Calculated properties

We ran r²SCAN+rVV10 on the reaction B-O-H* + InMe3 → B-O-InMe2* + CH4 (next cycle's ligand exchange; following O-H* + BCl3 → O-BCl2* + HCl and then O-BCl2* + H2O → O-BCl(OH)* + HCl and then O-BCl(OH)* + H2O → O-B(OH)2* + HCl; the grafted B is bonded to one O of the surface) on α-cristobalite SiO2(101) with a single-silanol density of 4.9 nm⁻² (1.63 nm² supercell) (remark: other bonds change too) and found that its zero-point contribution to the reaction energy, with reactants and products each at infinite separation is 0.04 eV. When substitutional phosphorus on the silicon site paired with a silicon-site vacancy in hafnium(IV) silicate [I41/amd, No. 141] (charge -3, C1 symmetry, local vibrational mode: the only one) is calculated with r2SCAN meta-GGA (remark: its lab check passed, but had no case like this; the structure may be metastable in r2SCAN; may lie within the host's longitudinal optical band), the harmonic vibrational frequency is 1155 cm^-1. When an individual manganese atom adsorbed on the (111) surface of iridium under an equibiaxial compressive strain of 3% is calculated with transition-state theory on RPBE with r²SCAN+rVV10's prefactor (remark: not checked against measurements; only a scale, as the barrier is under 3 kT), the single-path hopping rate in the most favorable direction at 400 °C is 1.9e+11 s⁻¹. We ran r2SCAN meta-GGA on the recoil ejection of AlF from the surface of initially bare Al(111), then modified (added F: 10.9 per nm²) (kick along the outward normal to the group AlF as a whole, which has 4 Al-F bonds to the surface and whose Al lies 1.55 Å below the highest atom, 0.83 nm² cell at 0 K) (remark: this method missed its lab check on differences between elements' cohesive energies) and found that its energy to remove a neutral AlF fragment to infinity without any relaxation is 7.79 eV. When a Zn atom (with a share of the trapped electrons; neighbours O at 1.90 and 2.13 Å; nearest metal Zn at 2.38 Å; 1.71 Å from the defect) at an O vacancy with one H 4.0 Å away (charge -1; as H on metal; the missing O was bonded to 1 Ga and 2 Zn; the metals nearest to the vacant site are Zn at 1.4 Å, Zn at 1.7 Å, Ga at 2.1 Å, Ga at 3.1 Å and Zn at 3.2 Å) in non-crystalline Ga-Zn oxide of metal composition Ga:Zn = 1:2 is calculated with r2SCAN meta-GGA (remark: such values missed their lab check; a learned potential made the glass; metals trap two of the electrons, and in HSE06 such forms are almost never as stable as charge +1; the sign means little, as η is near 1), the ⁶⁷Zn NMR quadrupolar coupling parameter C_Q is 41.5 MHz and the asymmetry η_Q of the quadrupole coupling tensor is 0.92. We ran HSE06 hybrid DFT on interstitial O near the interface of Hf0.5Zr0.5O2/SiO2 on Si(001) (0.1 Å into the Si from interface 4, the lower (001) face of Si against SiO2, bonded to 2 Si at charge 0, bonded to 2 Si at charge -2) (remark: one site in one model; one charge is only metastable; the defect moves or rebonds away from this site; not converged with the cell's size; this method missed its lab check) and found that its thermodynamic transition level ε(0/-1) relative to the Si valence band maximum is 2.14 eV, its E_C − E_t (0/-1, Si) is -1.02 eV, its ε(0/-1) − E_VBM, a-Hf0.5Zr0.5O2 is 5.43 eV, its (0/-1) charge transition level below the CBM of amorphous Hf0.5Zr0.5O2 is -0.12 eV, its ε(0/-1) − E_VBM, a-SiO2 is 5.96 eV and its (0/-1) charge transition level below the CBM of amorphous SiO2 is 1.51 eV. We ran r2SCAN meta-GGA on an H atom (neighbours Zn at 1.65 Å (which has 4 O), Ga at 1.69 Å (4 O); nearest O at 2.35 and 2.46 Å) at interstitial H (charge -1; as H on metal; nearest metals Zn at 1.6 Å, Ga at 1.7 Å, Ga at 3.2 Å, Ga at 3.5 Å and Zn at 3.6 Å) in amorphous InGaZnO_x (In/Ga/Zn molar ratio 2/3/1) (remark: such values missed their lab check, which had only other elements; a learned potential made the glass; usually not the lowest form at this charge) and found that its nuclear quadrupole coupling constant C_Q of ²H is 0.088 MHz and its asymmetry η_Q of the quadrupole coupling tensor is 0.14. We ran r²SCAN+rVV10 on rev-vdW-DF2 geometries on an ordered monolayer of the amine C4H11N (R-NH2 → RNH2*, R = butyl) on bare rutile SnO2(110) (remark: not checked against measurements; sensitive to the slab's thickness; a small difference, which magnifies errors) and found that its energy change per molecule added on taking the packing density from 2.33 to 3.11 per nm² (negative if energy is released) is -1.9 eV. We ran HSE06//r²SCAN+rVV10 on the removal of one surface atom as CBr4(g) on H-covered 4H-SiC(0001) face (H:Si = 1:1 in the top layer) after 12.2 H per nm² are replaced by Br (0.98 nm² surface cell) (remark: not checked against measurements; a rebuilt layer, which a real surface needn't reach; an upper bound; on the hexagonally stacked one of this polytype's two terraces) and found that its energy cost of removal at the easiest site found, with any ligands abstracted from the surface is 4.36 eV. We ran r2SCAN meta-GGA on an O atom (bonded to 3 In and 1 Ga; 2.53 Å from the defect) at an O vacancy holding one H (charge +1; as H on metal; the missing O was bonded to 1 In and 2 Ga; nearest metals Ga at 1.7 Å, In at 2.2 Å, Ga at 2.4 Å, In at 3.2 Å and Ga at 3.6 Å) in non-crystalline In-Ga oxide of metal composition In:Ga = 1:2 (remark: such values missed their lab check; a learned potential made the glass) and found that its electric quadrupole coupling constant C_Q of the O-17 nucleus is 4.04 MHz and its asymmetry η_Q of the quadrupole coupling tensor is 0.72. When a C atom (in C4H12NSi; bonded to 3 H and Si; one of 2 alike) of reacted SiMe2(NMe2)2 (split into C4H12NSi (on Ga and O) and C2H6N (on Ga)) on adsorbate-free β-Ga2O3(010) (surface coverage 0.73 nm⁻²) is calculated with r²SCAN ΔSCF on r²SCAN+rVV10 geometries (remark: not checked against measurements; the surface is metastable, as it has a lower form; other products may be lower), the C 1s XPS chemical shift vs. C bonded to 3 H and one Si in gas-phase BDMADMS is 0.87 eV, the initial-state shift ΔE_init(C 1s) relative to C bonded to 3 H and Si in a free SiMe2(NMe2)2 molecule is 1.88 eV and the C 1s core-level shift due to final-state relaxation (reference: carbon attached to 3 H and one Si in an isolated SiMe2(NMe2)2 molecule) is -1.01 eV. We ran RPBE//rev-vdW-DF2 on atomic H adsorbed on Al-terminated γ-TiAl(110) precovered with 4.4 Al(CH3) per nm² (surface cell area 1.37 nm²) (remark: the same calculation in rev-vdW-DF2 missed its lab check on clean surfaces) and found that its formation energy E_f with respect to gaseous H2 is 0.18 eV and its change in adsorbate binding energy from the clean surface (positive = weakened, negative = strengthened) is 0.59 eV. We ran harmonic transition-state theory on r²SCAN+rVV10//rev-vdW-DF2 on CH3C(C)NCCHN* dissociation to CH3C(C)NC* and HCN* on Al–Co-terminated CoAl(110) with an adlayer of 14.3 Al atoms nm⁻² (surface cell area 0.91 nm²) (remark: the same calculation in rev-vdW-DF2 missed its lab check on clean surfaces' barriers; an adsorbed state may be short-lived; the barrier may be too high, as the path starts above the reactants' lowest state; the surface itself rearranges; the barrier may be too low, as DFT didn't follow the whole path; the slab's lower magnetic state isn't used) and found that its log10 of the forward rate constant in s⁻¹ at 200 °C is -4.0, its log10 of the forward rate constant in s⁻¹ at 300 °C is -0.9 and its log10 of the forward rate constant in s⁻¹ at 400 °C is 1.3. We ran HSE06 hybrid DFT on substitutional germanium on the aluminum site paired with substitutional hafnium on the aluminum site in alpha-aluminum(III) oxide (charge +1, spin 1/2, about C3 symmetry, nucleus: O with 4 Al at 1.86 to 1.98 Å, 4.91 Å from the atom with the most spin, mean of 3 alike) (remark: this charge is never the stable one) and found that its principal component of A(¹⁷O) with the smallest absolute value is -2.79 MHz, its intermediate-magnitude principal value of the ¹⁷O hyperfine tensor is -2.80 MHz, its largest-magnitude principal value of the ¹⁷O hyperfine tensor is -5.31 MHz and its core-polarization contribution to the ¹⁷O isotropic hyperfine coupling constant is 0.55 MHz. We ran binary-encounter-Bethe (BEB) theory on G0W0 levels//ωB97X-D3(BJ) on gaseous Ru(Me-amd)2(CO) (name: carbonylbis(N,N'-dimethylacetamidinato)ruthenium) (remark: not checked against measurements) and found that its electron-impact TICS at 8 eV is 0.482 Å², its electron-impact TICS at 10 eV is 2.15 Å², its electron-impact TICS at 12 eV is 4.34 Å², its electron-impact TICS at 15 eV is 8.52 Å², its electron-impact TICS at 20 eV is 17.7 Å² and its electron-impact TICS at 30 eV is 30.7 Å². When boron substituted on an Si site at the coincidence interface of tetragonal MoSi2(110) with O-terminated low (α) quartz SiO2(0001) (one solute atom per 1.59 nm², with SiO2 strained 4.4% and 4% to fit a 9:7 surface-cell match at 19° rotation) is calculated with RPBE (remark: the same calculation in r2SCAN missed its lab check; an idealized interface, with no sites tried inside the SiO2; the partner has distorted; the fracture surfaces are metastable; a lower, rearranged form isn't counted; the conductor would break within itself first; the bare oxygen-rich face may have a lower form), the solute-induced change in the work of separation per solute atom in the Rice-Wang model, solute on the MoSi2 side after fracture (negative = embrittling) is 0.54 eV. We ran HSE06 on r²SCAN geometries on an O atom (bonded to 2 Ga and 1 Zn at 1.83 to 1.98 Å) in non-crystalline Ga-Zn oxide of metal composition Ga:Zn = 1:1 (quenched sample no. 4, free of defects) (remark: such values missed their lab check; a learned potential made the glass) and found that its electric quadrupole coupling constant C_Q of the O-17 nucleus is 4.50 MHz. We ran a mean-field microkinetic model on rev-vdW-DF2 (worse than guessing on published processes) on the TiN film grown by thermal ALD from sequential TiBr4 and (CH3)3CNH2 exposures, in that order, on N/Ti-terminated TiN(100) (doses: 10 Pa for 2 s then 100 Pa for 10 s, with 5 s purges) (remark: this model missed its lab check; the model lacks some of a nitride's states, so a lack of growth may be false; no growth of TiN; that may be false, as this functional puts deposition too far uphill) and found that its net N deposition per ALD cycle at 400 °C is 0.00 atoms/nm² and its net Ti deposition per ALD cycle at 400 °C is 0.00 atoms/nm². When an ordered monolayer of the phosphonic acid C11H25O3P (R-PO(OH)2 → RPO3H* + H*, R = undecyl, H* on a surface anion) on bare wurtzite ZnO(10-10) (3.98 molecules per nm², 2 per cell) is calculated with BEEF-vdW on rev-vdW-DF2 geometries (remark: not checked against measurements; a proton has passed between the heads, so the equation gives their average form), the grafting energy per molecule from the vapour onto the ungrafted surface (favourable when negative) is -3.14 eV. When regular Si–O bond near the interface between amorphous SiO2 and amorphous Y2O3 on top of it (0.7 Å into the amorphous SiO2 from interface 1, total charge 0, reaction: Si-O + H2 → Si-H + H-O) is calculated with HSE06 hybrid DFT (remark: one path at one site in one model; may include a change elsewhere in the stack; not checked against measurements), the forward barrier height is 1.35 eV, the reverse activation energy is 1.51 eV and the ΔE = E_final − E_initial is -0.16 eV. We ran TASK on r²SCAN geometries on heavily Al-doped Si3Ge (P-4m2) with 0.521% substitution on the Si sublattice (1.9×10²⁰ cm⁻³) (ordered alloy, periodic neutral dopants, 2Si+2Ge neighbor site, undoped r2SCAN lattice parameters, site sym. mm2, w/o SOC) (remark: not checked against measurements; another form is close in energy, and other methods may prefer it) and found that its hole–dopant scattering potential (rms matrix element × cell volume) for states 0.40 Å⁻¹ apart and 0.08 eV from the band edge is 220 eV Å³. When interstitial H in amorphous In2O3 (in cells of 150 atoms) (simulation cell of 150 atoms, sample ID 4) is calculated with HSE06 (relaxed in HSE06) + transition-state theory with r²SCAN prefactors (remark: a learned potential made the glass; the activation energy is too high, to judge by measurements on In-Ga-Zn oxides), the base-10 logarithm of the defect diffusivity in cm²/s at 100 °C in the +1 charge state is -17.3, the base-10 logarithm of the defect diffusivity in cm²/s at 200 °C in the +1 charge state is -13.8, the base-10 logarithm of the defect diffusivity in cm²/s at 300 °C in the +1 charge state is -11.7 and the base-10 logarithm of the defect diffusivity in cm²/s at 400 °C in the +1 charge state is -10.2. When the reactant complex of the gas-phase ligand exchange SiH(N(CH3)2)3 + BH3 → SiH2(N(CH3)2)2 + BH2N(CH3)2 (multiplicity = 1) is calculated with ωB97X-D3(BJ), the Si-N internuclear distance for the bond broken in going from reactants to products is 1.83 angstrom, the Si-N Mayer bond order (bond broken by the reaction) is 0.81, the B-H internuclear distance for the bond broken in going from reactants to products is 1.22 angstrom, the B-H Mayer bond order (bond broken by the reaction) is 0.94, the r_Si–H (bond formed during the reaction) is 2.93 angstrom and the MBO(Si–H) for the bond formed during the reaction is 0.03. We ran PW6B95-D3(BJ)//ωB97X-D3(BJ) on the reactant complex of the gas-phase ligand exchange Hf(N(CH3)2)3Cp + AlH3 → HfH(N(CH3)2)3 + AlH2Cp (multiplicity = 1) (remark: not checked against measurements) and found that its enthalpy relative to the separated reactants at 298 K is -170.1 kJ/mol. When the homogeneous gas reaction in which GaF3 and SiCl4 swap ligands to yield GaClF2 and SiCl3F is calculated with transition-state theory with Eckart tunneling on PBE0-D3(BJ)//ωB97X-D3(BJ) (remark: not checked against measurements; overstated, as the saddle lies below the reactants), the log10(k_∞/cm³ molecule⁻¹ s⁻¹) at 100 °C is -13.4, the log10(k_∞/cm³ molecule⁻¹ s⁻¹) at 200 °C is -13.5, the log10(k_∞/cm³ molecule⁻¹ s⁻¹) at 300 °C is -13.6 and the log10(k_∞/cm³ molecule⁻¹ s⁻¹) at 400 °C is -13.7. We ran r²SCAN+rVV10 on the band of the rock of CH3 bonded to N (mixed with the antisymmetric N-C stretch of CH3 bonded to N; the lower in wavenumber of 2 such; 10 modes per cell) at the reacting site after the step N-H* + Hf(NMe2)4 → N-Hf(NMe2)3* + HNMe2 on β-Si3N4(0001) with NH2 and NH coverages of 6.0 and 6.0 nm⁻² (cell area 1.5 nm²) (remark: the product may have lower forms) and found that its relative contribution of the named vibration to the band is 78 %. We ran ωB97M-V/SMD//B3LYP-D4 on the second intermediate in the aqueous cleavage of the Ge-Ge bond of Ge(OH)F2-GeH3 (a cluster model of germanium) by F⁻ (3 further explicit waters, etchant at 1 mol/L, associative path; at this point: with the bond broken and a new group on the center) and found that its charge of the central Ge in Knizia's intrinsic atomic orbital scheme is 1.88 e and its IAO charge q(Ge) of the leaving atom is -0.33 e. We ran HSE06-D3(BJ)//r²SCAN+rVV10 on the etch step (*Ge)2(*GeH)Ge(CH3) + H2O(g) → (*Ge)2Ge(CH3)(OH) + *GeH2 (H2O breaking the Ge-Ge dimer bond) on Ge(100)-2×1 with the dangling bond of every dimer atom saturated by one H (1.28 nm² surface cell) (remark: r2SCAN+rVV10 missed its lab check on barriers) and found that its activation barrier relative to the adsorbed reactants is 1.43 eV, its energy of the transition state with respect to the infinitely separated reactants is 1.24 eV, its reverse activation energy is 1.07 eV and its overall reaction barrier, taken as the greatest climb from any state to one after it is 1.43 eV. When substitutional zinc on the aluminum site in aluminium arsenide (lowest-energy configuration for each charge state) is calculated with HSE06 hybrid DFT (remark: not checked against measurements), the relaxation volume ΔV_rel of the 0 charge state is 0.9 Å³, the dE_f/dε for biaxial strain in the (001) plane, tension positive, q = 0 is -5 meV/%, the rate of change of the formation energy with uniaxial-stress tensile strain along [110], q = 0, lowest value over orientations is -24 meV/% and the rate of change of the formation energy with uniaxial-stress tensile strain along [110], q = 0, highest value over orientations is 19 meV/%. When a Zn atom (bonded to 4 O; 2.74 Å from the defect) at interstitial H (charge -1; as a hydroxyl; nearest metals Zn at 2.3 Å, Zn at 2.4 Å, Zn at 2.5 Å, Ga at 2.5 Å and Zn at 2.7 Å) in non-crystalline Ga-Zn oxide of metal composition Ga:Zn = 1:5 is calculated with r2SCAN meta-GGA (remark: such values missed their lab check; a learned potential made the glass; metals trap two of the electrons, and in HSE06 such forms are almost never as stable as charge +1; includes a lasting rearrangement of the glass), the ⁶⁷Zn NMR quadrupolar coupling parameter C_Q is 16.2 MHz and the asymmetry η_Q of the quadrupole coupling tensor is 0.83. We ran rev-vdW-DF2 on atomic Cl on the Si-terminated C49-TiSi2(021) surface (axes a < c < b, 1.2 Cl atoms/nm², most stable site) (remark: the real surface would probably be partly covered by its own adatoms) and found that its height of the chlorine atom over the uppermost atoms of the pristine surface is 1.19 angstrom, its shortest Cl–Si distance is 2.17 angstrom, its shortest Cl–Ti distance is 2.58 angstrom and its atoms-in-molecules (AIM) charge of chlorine is -0.72 e. When an As atom (bonded to 1 H at 1.53 Å, 1 Al at 2.47 Å and 2 Ga at 2.47 Å; bonded to the added H; 4.7 Å into the Al0.25Ga0.75As from the interface) at interstitial H (charge +1; 5.6 Å into the Al0.25Ga0.75As from the interface) in a stack of Al0.25Ga0.75As coherently grown on (001)-oriented GaAs is calculated with HSE06 ΔSCF (remark: atoms' shifts narrowly missed their lab check; one small model of the interface; the alloy is an ordered stand-in), the As 3d BE shift vs. the same atom without the defect is 0.97 eV.